DFT results

We ran r2SCAN meta-GGA on YRu2GeSi (space group I4mm) and found that its average volume per atom is 17.1 Å³ per atom. We ran HSE06 hybrid DFT on Cd₃Zn₂Se₂Te₃ (space group No. 44) (ε_biax = +2% in the (010) plane) and found that its theoretical bandgap is 1.30 eV. We ran r2SCAN meta-GGA on ZrPdAuAl (space group Imm2) and found that its electronic DOS in a window of about ±0.4 eV centered on the Fermi energy is 0.431 states/eV per atom and its Γ-point frequency of the computational cell's topmost phonon branch is 239.8 cm^-1. Experiment gives Sn (I41/amd) a resistivity of 9.9 μΩ cm (tetragonal, single crystal, in the basal plane, 293 K), a resistivity of 13.3 μΩ cm (tetragonal, along c, 298 K) and an electron–phonon coupling constant of 0.6 (by McMillan's formula). We ran r2SCAN meta-GGA on β-tin and found that its lowest zone-center optical phonon frequency (negative if imaginary) is 48.67 cm^-1, its ρab (phonon-limited, 300 K) is 9.537 μΩ cm, its c-axis ρe-ph at room temperature is 16.88 μΩ cm, its λep is 0.809 and its electron mean free path at room temperature is 8.495 nm. When TaWV₂S₈ (space group No. 156) is calculated with rVV10, the magnetic moment per atom is 0.15 Bohr magnetons per atom. When NiAs-type scandium monotelluride is calculated with TPSS (remark: doubtful), the average Fermi velocity is 2.944 10⁵ m/s. When CsYHgBr₆ (space group No. 149) (P = 1 GPa) is calculated with r2SCAN meta-GGA, the average volume per atom is 37.7 Å³ per atom. When SrCaNBr (space group No. 160) is calculated with r2SCAN meta-GGA, the formation energy per atom is -1.63 eV/atom.